Formula & Symmetry & System & Method & Result \\
\hline
IGZO & #160 & (0001)-plane biaxial strain: +2.4% & vdW-DF-cx & elastic strain energy 10.01 meV/atom; half-trace of the in-plane stress tensor (compression negative) 5.276 GPa \\
Li4AgF5 & #12 & (001)-plane biaxial strain: +0.75% & PBE & elastic strain energy 0.369 meV/atom; half-trace of the in-plane stress tensor (compression negative) 0.710 GPa \\
Zr3N2O3 & #63 & +1% uniaxial strain parallel to [001] & PET-OMAD-S (machine-learned potential) & elastic strain energy 1.098 meV/atom; uniaxial stress (+ tensile, − compressive) 2.445 GPa \\
ordered ZnTe0.5Se0.5 & #115 & (100)-plane biaxial strain: +0.5% & PBE & elastic strain energy 0.390 meV/atom; half-trace of the in-plane stress tensor (compression negative) 0.471 GPa \\